Compound & Space group & Method & Remark & Density of states N(E) averaged over approximately EF ± 0.4 eV [states/eV per atom] \\
\hline
Al₂ZnCuY & No. 107 & DFT-r2SCAN & doubtful: the average over energy may be far from the value at the Fermi level itself, and can even change the other way & 0.354 \\